| formula | symmetry | case | functional | remark | result |
|---|---|---|---|---|---|
| Ru(EtCp)2 adsorbed on bare AlN(10-10) | - | coverage 0.59 per nm², intact | r2SCAN+rVV10 | partly dissociated, with a bond stretched by over 18% | deformation energy of the surface 1.31 eV; adsorbate deformation energy 3.86 eV; adsorbate-surface interaction energy relative to the deformed fragments -6.74 eV; nonlocal vdW term of the adsorption energy -0.82 eV |
| Mo(NMe2)4 adsorbed on bare Ru(0001) | - | coverage 0.99 per nm², intact | rev-vdW-DF2 | - | shortest adsorbate–surface Mo–Ru distance 2.59 Å |
| V/InSe monolayer with one upper-face Se monovacancy (one V atom, no substrate) | - | adsorbed from above, 63-atom sheet supercell | r2SCAN+rVV10 | - | HOMO energy relative to the vacuum level on the atom's side -5.14 eV; ε_LUMO relative to E_vac on the atom's side -4.36 eV |
| amorphous Ga-Zn oxide (Ga:Zn = 5:1) | - | Zn atom (neighbours O at 1.94, 1.95, 1.98 and 2.01 Å; nearest metal Ga at 3.15 Å; 2.33 Å from the defect) at interstitial H (charge 0; as H on metal; nearest metals Zn at 1.8 Å, Zn at 2.3 Å, Ga at 2.5 Å, Ga at 2.9 Å and Ga at 3.1 Å) | HSE06 on r2SCAN geometries | a learned potential made the glass; this form is never the stable one in HSE06 | l = 0 component of the spin population in the atom's PAW augmentation sphere -0.002 electrons; p contribution to the atom's net spin in its projector augmented-wave (PAW) sphere -0.002 electrons; d spin density integrated over the atom's PAW sphere 0.007 electrons |
| bare Si(100), with buckled dimers (p(2×2)) | - | C atom (in C5H7O; bonded to 2 C, and to Si of the surface) of reacted acetylacetone (enol) (split into C5H7O (on Si) and OH (on Si)), coverage 0.85 per nm² | r2SCAN on r2SCAN+rVV10 geometries | other products may be lower | atoms-in-molecules (AIM) charge on C in the ground state -0.71 e |
| rhodium aluminide | Pm-3m, cubic | nitrogen at an interstitial site (N_i), other low-energy N position, 2 Al + 4 Rh coordination, distance to nearest ideal Al site 1.49 Å | r2SCAN | rough, from a coarse k-mesh | relaxation volume ΔV_rel 11.3 Å³ |
| asymmetric Σ75 boundary between bcc Mo grains with (3 -4 0) and (2 -11 10) boundary planes, misorientation 52.2°, with an interstitial O atom | - | ML-potential energy ranking 3 of 142 (1 = lowest energy), solute loading 0.67 atoms per nm² | RPBE | not checked against measurements | segregation energy E_seg, referenced to the lowest-energy site in bulk Mo (negative means segregation is favorable) -2.63 eV |
| Zn0.67Mg0.33O, layered hexagonal, buckling suppressed by constraint, Y dopant on 4.17% and compensating V_cation on 2.08% of cation sites | - | zero stress, one Zn29Mg16Y2O48 special quasirandom structure (SQS) | r2SCAN+rVV10 | - | unit-cell volume per cation site 22.63 Å³; unit-cell c/a ratio 1.258 |
| H transfer from adsorbed N2H4 to the surface, leaving adsorbed NH2NH, on Ir(111) already bearing 1.2 MeCp ligands per square nanometer | - | slab area 1.61 × 10⁻¹⁴ cm² per cell | r2SCAN+rVV10//rev-vdW-DF2 | the same calculation in rev-vdW-DF2 missed its lab check on clean surfaces' barriers; any barrier to entering the layer is left out | E_TS relative to the gas-phase reactant -0.93 eV |
| splitting of adsorbed Al(CH3CH(CH2)CH3)F2 into surface-bound Al(CH3CH(CH2)CH3)F and one fluorine adatom on the Al/Co-terminated (110) face of CoAl | - | - | harmonic transition-state theory on rev-vdW-DF2 | this method missed its lab check on barriers | log10 of the forward rate constant in s⁻¹ at 200 °C 5.7; log10 of the forward rate constant in s⁻¹ at 300 °C 7.1; log10 of the forward rate constant in s⁻¹ at 400 °C 8.0; lg(k_rev/s⁻¹) at 300 °C, site-normalised, unit coverages 11.7; reactive sticking coefficient at 300 °C (log10) 0.0 |
| the gas-phase dissociation SnH2(PH3)⁻ (in loosely held pieces) → SnH(PH3) + H⁻ | - | - | ωB97M-V//ωB97X-D3(BJ) | not checked against measurements | dissociation energy at 0 K 2.62 eV |
| interstitial H2O (molecular or as 2 OH) in a-In-Ga-Zn-O with In:Ga:Zn = 2:1:2 | - | at a site beside a void where it rests at charge 0 as two hydroxyls, with O bonded to In at 2.10 Å, In at 2.12 Å, and O bonded to Zn at 2.06 Å, Zn at 2.16 Å, In at 2.32 Å, Fermi level at the conduction band minimum, against water vapour | HSE06 (relaxed in HSE06) | a learned potential made the glass; not checked against measurements, and a related check on crystals missed; without dispersion; one site in one model; includes a lasting rearrangement of the glass | energy required to form the defect in charge state 0 -1.16 eV |
| bare TiN(100) | - | tricarbonyl(trimethylenemethane)ruthenium adsorbed on a full inhibitor layer of pyrrole (bound by pyrrole → C4H4N* + ½ H2; 3.9 per nm²), less one molecule per cell,, 1.78 nm² cell, gas at 10 Pa | transition-state theory on optB88-vdW//r2SCAN+rVV10 | not checked against measurements; the inhibitors move aside, over an unknown barrier; with estimated vibrations | log10 θ_eq of the intact molecule at 250 °C, neglecting reactions -2.0 |
| Ruddlesden-Popper-type Ca3Ti2O7 | - | stress-free crystal, space group 36 (Cmc21), undistorted RP cell directions, a no longer than b | r2SCAN+rVV10 | not checked against measurements; the cell is polar, so this may be a frozen ferroelectric's response | ionic contribution to the polarization based on formal charges 11.2 μC/cm² |
| dissociative (e,2e) ionization of gas-phase Ir(PF3) to Ir⁺ and neutral PF3 | - | - | ωB97M-V//ωB97X-D3(BJ) | not checked against measurements; a ground state's spin is unsure | thermochemical threshold at 0 K 11.27 eV |
| aqueous reaction B(NH2)2(NHB(OH)2) + H3PO4 → B(NH2)3 + P(O)(OH)2(OB(OH)2) | - | 1 molar in pure water, molecules treated as undissociated, explicit solvent omitted | ωB97M-V/SMD//B3LYP-D4 | checked against only a few measurements | free energy of reaction ΔG_r (T = 25 °C) -19.2 kJ mol⁻¹; ΔE_elec of reaction -11.5 kJ mol⁻¹ |
| the reaction SiH4* + Br* → SiH3* + HBr* on Si-terminated ZrSi2(021) (axes c < a < b) | - | - | harmonic transition-state theory on optB88-vdW//rev-vdW-DF2 | the same calculation in rev-vdW-DF2 missed its lab check on barriers; a lower path, on which other bonds change too, may exist | log10 of the forward rate coefficient in s⁻¹ per surface site at 200 °C, for unit coverages of the reactants -5.7; log10 of the forward rate coefficient in s⁻¹ per surface site at 300 °C, for unit coverages of the reactants -2.4; log10 of the forward rate coefficient in s⁻¹ per surface site at 400 °C, for unit coverages of the reactants -0.1; lg(k_rev/s⁻¹) at 300 °C, site-normalised, unit coverages 4.1 |
| initially bare Al(110), after adsorbing 17.8 S per nm² | - | 0.90 nm² cell | RPBE//r2SCAN+rVV10 | a rebuilt layer, which a real surface needn't reach; r2SCAN+rVV10 missed its lab check on level shifts | vacuum level relative to the Fermi level 4.47 eV; work function change relative to the unmodified surface 0.44 eV |
| InGaZnO4 in the amorphous state | - | 13 O atoms (those within 4 Å of the defect) at an O vacancy (charge 0; the missing O was bonded to 1 In and 3 Zn; nearest metals In at 1.6 Å, Zn at 1.8 Å, Zn at 2.2 Å, Zn at 2.6 Å and In at 3.2 Å) | r2SCAN | not checked against measurements; a learned potential made the glass | mean O 1s binding energy shift in the initial-state approximation, relative to the same atoms without the defect 0.07 eV |
| wurtzite Al0.75Sc0.25N with silicon substituted on 6.25% of cation sites and a compensating cation-vacancy concentration of 2.08% of cation sites | - | unstressed single-domain crystal, disorder represented by a single Al32Sc12Si3N48 quasirandom cell | LDA | not checked against measurements | elastic constant C11 318 GPa; elastic constant C12 150 GPa; elastic constant C13 124 GPa; elastic constant C33 223 GPa; elastic constant C44 97 GPa |
| CO2 on amorphous SiO2 with 4.1 OH/nm² | - | 0.69 intact molecules per nm² | r2SCAN+rVV10 | this method missed its lab check; one small patch, and a learned potential made the glass; the surface is metastable, as it has a lower form; at best metastable, as a reacted form is lower in r2SCAN+rVV10 | adsorption energy (negative if bound) -0.40 eV |
| B2 ScAg | Pm-3m | r2SCAN structure | PBEsol | - | average Fermi velocity 5.16 ×10⁵ m/s |
| the reaction Al(iPr-amd)(C2H5)* → Al(iPr-amd)* + C2H5* on Al/Ni-terminated NiAl(110) | - | iPr-amd: N,N'-diisopropylacetamidinate | harmonic transition-state theory on rev-vdW-DF2 | this method missed its lab check on barriers | log10 of the forward rate constant in s⁻¹ at 200 °C 7.1; log10 of the forward rate constant in s⁻¹ at 300 °C 8.3; log10 of the forward rate constant in s⁻¹ at 400 °C 9.1; lg(k_rev/s⁻¹) at 300 °C, site-normalised, unit coverages 9.5 |
| the gas-phase reaction ZnMe(NMe2) → ZnHMe + MeN=CH2 | - | - | transition-state theory on PBE0-D3(BJ) | not checked against measurements | log10 of the first-order rate coefficient at the high-pressure limit, in s⁻¹, at 200 °C -6.0; log10 of the first-order rate coefficient at the high-pressure limit, in s⁻¹, at 300 °C -2.5; log10 of the first-order rate coefficient at the high-pressure limit, in s⁻¹, at 400 °C -0.1 |